Simulation summary

We ran ωB97X-D3(BJ) on gaseous Hdmamp⁺ (doublet, cation of: 1-dimethylamino-2-methyl-2-propanol) and found that its shortest carbon–hydrogen bond length is 1.095 Å, its longest C–H bond length is 1.105 Å, its distance between bonded carbon and nitrogen atoms is 1.444 Å, its shortest C–C bond is 1.529 Å, its max. bond length d(C-C) is 1.562 Å and its distance between bonded carbon and oxygen atoms is 1.425 Å.
When gaseous PGMEA (name: 1-methoxy-2-propyl acetate) is calculated with ωB97X-D3(BJ), the shortest carbon–hydrogen bond length is 1.096 Å, the longest C–H bond length is 1.109 Å, the shortest carbon–oxygen bond length is 1.207 Å, the longest C–O bond length is 1.446 Å, the shortest C–C bond is 1.508 Å and the max. bond length d(C-C) is 1.525 Å.
We ran ωB97X-D3(BJ) on gaseous EtOH⁺ (doublet, cation of: ethanol) and found that its shortest carbon–hydrogen bond length is 1.086 Å, its longest C–H bond length is 1.092 Å, its interatomic distance d(C-C) is 1.736 Å, its distance between bonded carbon and oxygen atoms is 1.329 Å and its distance between bonded oxygen and hydrogen atoms is 0.977 Å.
We ran ωB97X-D3(BJ) on gaseous NEtMe2 (name: ethyldimethylamine) and found that its shortest carbon–hydrogen bond length is 1.099 Å, its longest C–H bond length is 1.115 Å, its C–C bond length is 1.524 Å, its shortest carbon–nitrogen bond length is 1.453 Å and its longest C–N bond length is 1.460 Å.
When gaseous HNEt2 (name: diethylamine) is calculated with ωB97X-D3(BJ), the shortest carbon–hydrogen bond length is 1.101 Å, the longest C–H bond length is 1.112 Å, the C–C bond length is 1.523 Å, the distance between bonded carbon and nitrogen atoms is 1.457 Å and the distance between bonded nitrogen and hydrogen atoms is 1.015 Å.
When gaseous tBuCHO (name: 2,2-dimethylpropanal) is calculated with ωB97X-D3(BJ), the shortest carbon–hydrogen bond length is 1.100 Å, the longest C–H bond length is 1.122 Å, the shortest C–C bond is 1.523 Å, the max. bond length d(C-C) is 1.539 Å and the distance between bonded carbon and oxygen atoms is 1.205 Å.
We ran ωB97X-D3(BJ) on gaseous iPr-fmd⁻ (singlet, anion of: the neutral radical of the N,N'-diisopropylformamidinato ligand) and found that its shortest carbon–hydrogen bond length is 1.100 Å, its longest C–H bond length is 1.118 Å, its shortest C–C bond is 1.532 Å, its max. bond length d(C-C) is 1.537 Å, its shortest carbon–nitrogen bond length is 1.317 Å and its longest C–N bond length is 1.452 Å.
When gaseous Hdmpd⁺ (doublet, cation of: 2,4-dimethyl-1,3-pentadiene) is calculated with ωB97X-D3(BJ), the shortest carbon–hydrogen bond length is 1.094 Å, the longest C–H bond length is 1.105 Å, the shortest C–C bond is 1.394 Å and the max. bond length d(C-C) is 1.503 Å.
When gaseous NsBu2 (name: di-sec-butylaminyl radical) is calculated with ωB97X-D3(BJ), the shortest carbon–hydrogen bond length is 1.101 Å, the longest C–H bond length is 1.111 Å, the shortest C–C bond is 1.526 Å, the max. bond length d(C-C) is 1.537 Å and the distance between bonded carbon and nitrogen atoms is 1.448 Å.
We ran ωB97X-D3(BJ) on gaseous Et2S2⁻ (doublet, anion of: diethyl disulfide) and found that its shortest carbon–hydrogen bond length is 1.101 Å, its longest C–H bond length is 1.107 Å, its C–C bond length is 1.527 Å, its distance between bonded carbon and sulfur atoms is 1.808 Å and its interatomic distance d(S-S) is 2.733 Å.
When gaseous CH2NHMe (name: methylaminomethyl radical) is calculated with ωB97X-D3(BJ), the shortest carbon–hydrogen bond length is 1.083 Å, the longest C–H bond length is 1.098 Å, the shortest carbon–nitrogen bond length is 1.383 Å, the longest C–N bond length is 1.450 Å and the distance between bonded nitrogen and hydrogen atoms is 1.008 Å.
We ran ωB97X-D3(BJ) on gaseous i-C4H10⁺ (doublet, cation of: isobutane) and found that its shortest carbon–hydrogen bond length is 1.095 Å, its longest C–H bond length is 1.113 Å, its shortest C–C bond is 1.484 Å and its max. bond length d(C-C) is 1.902 Å.
When gaseous CH3CHFCH3⁺ (doublet, cation of: 2-fluoropropane) is calculated with ωB97X-D3(BJ), the shortest carbon–hydrogen bond length is 1.087 Å, the longest C–H bond length is 1.104 Å, the shortest C–C bond is 1.474 Å, the max. bond length d(C-C) is 1.895 Å and the distance between bonded carbon and fluorine atoms is 1.305 Å.
We ran ωB97X-D3(BJ) on gaseous Hmmp⁺ (doublet, cation of: 1-methoxy-2-methyl-2-propanol) and found that its shortest carbon–hydrogen bond length is 1.096 Å, its longest C–H bond length is 1.104 Å, its shortest carbon–oxygen bond length is 1.309 Å, its longest C–O bond length is 1.446 Å, its shortest C–C bond is 1.507 Å and its max. bond length d(C-C) is 1.977 Å.
When gaseous CH2OMe⁺ (singlet, cation of: methoxymethyl radical) is calculated with ωB97X-D3(BJ), the shortest carbon–hydrogen bond length is 1.087 Å, the longest C–H bond length is 1.094 Å, the shortest carbon–oxygen bond length is 1.234 Å and the longest C–O bond length is 1.485 Å.
We ran ωB97X-D3(BJ) on gaseous Hdmap (name: 1-dimethylamino-2-propanol) and found that its shortest carbon–hydrogen bond length is 1.100 Å, its longest C–H bond length is 1.111 Å, its shortest C–C bond is 1.520 Å, its max. bond length d(C-C) is 1.531 Å, its distance between bonded carbon and oxygen atoms is 1.420 Å and its distance between bonded oxygen and hydrogen atoms is 0.971 Å.
We ran ωB97X-D3(BJ) on gaseous Hnacnac⁺ (doublet, cation of: N,N'-dimethyl-2,4-pentanediimine (enamine)) and found that its shortest carbon–hydrogen bond length is 1.092 Å, its longest C–H bond length is 1.104 Å, its shortest C–C bond is 1.441 Å, its max. bond length d(C-C) is 1.507 Å, its shortest carbon–nitrogen bond length is 1.303 Å and its longest C–N bond length is 1.458 Å.
We ran ωB97X-D3(BJ) on gaseous NHiPr (name: isopropylaminyl radical) and found that its shortest carbon–hydrogen bond length is 1.092 Å, its longest C–H bond length is 1.104 Å, its shortest C–C bond is 1.524 Å, its max. bond length d(C-C) is 1.536 Å, its distance between bonded carbon and nitrogen atoms is 1.444 Å and its distance between bonded nitrogen and hydrogen atoms is 1.026 Å.
We ran ωB97X-D3(BJ) on gaseous allyl⁻ (singlet, anion of: allyl radical) and found that its shortest carbon–hydrogen bond length is 1.086 Å, its longest C–H bond length is 1.097 Å and its C–C bond length is 1.390 Å.
We ran ωB97X-D3(BJ) on gaseous C2H5I⁺ (doublet, cation of: iodoethane) and found that its shortest carbon–hydrogen bond length is 1.090 Å, its longest C–H bond length is 1.095 Å, its interatomic distance d(C-C) is 1.507 Å and its distance between bonded carbon and iodine atoms is 2.156 Å.
When gaseous OEt (name: ethoxyl radical) is calculated with ωB97X-D3(BJ) (remark: a structure keeps a stray imaginary mode), the shortest carbon–hydrogen bond length is 1.092 Å, the longest C–H bond length is 1.107 Å, the interatomic distance d(C-C) is 1.522 Å and the distance between bonded carbon and oxygen atoms is 1.368 Å.
We ran ωB97X-D3(BJ) on gaseous NEtMe (name: ethylmethylaminyl radical) and found that its shortest carbon–hydrogen bond length is 1.091 Å, its longest C–H bond length is 1.103 Å, its C–C bond length is 1.521 Å and its distance between bonded carbon and nitrogen atoms is 1.438 Å.
When gaseous MeCN⁺ (doublet, cation of: acetonitrile) is calculated with ωB97X-D3(BJ), the shortest carbon–hydrogen bond length is 1.096 Å, the longest C–H bond length is 1.123 Å, the interatomic distance d(C-C) is 1.405 Å and the distance between bonded carbon and nitrogen atoms is 1.205 Å.
We ran ωB97X-D3(BJ) on gaseous MeCpH (name: 1-methylcyclopentadiene) and found that its shortest carbon–hydrogen bond length is 1.092 Å, its longest C–H bond length is 1.106 Å, its shortest C–C bond is 1.348 Å and its max. bond length d(C-C) is 1.510 Å.